Q: What does r2SCAN meta-GGA give for schafarzikite-type zinc antimonite?
A: The static relative permittivity εr screening a point charge is 10.8.